Computed values

| Formula | Symmetry | Theory | Magnetic moment [μB per atom] |
|---|---|---|---|
| sodium tantalum oxide NaTaO$_{3}$ | Cmcm | r²SCAN+rVV10 | 0.00 |